Task: estimate the GGA-PBEsol result for SnMgPr₂O₆ (P4/mmm) (at 5 GPa).
Answer: net magnetic moment 0.40 μB/atom

Q: What does HSE give for CuNd₂O₄ (I4/mmm)?
A: The net magnetic moment is 0.85 μB/atom.